Formula & Symmetry & System & Functional & Remark & Result \\
\hline
RuAl2 & I4/mmm & cobalt on the aluminum site, 1 in 32 & HSE06 & doubtful: the moment doesn't fit the electron count, so bands are partly filled on this k-mesh & calculated occupied-unoccupied gap 0.000 eV; net μ_spin per cell 1.5 μ_B; maximum spin magnetic moment on a single atom 1.750 μ_B \\
NbWIr6 & P-6m2 & neutral vacant iridium site (site 2 of 2), 24-atom cell, from the pure elements & r2SCAN & - & E_form 2.68 eV \\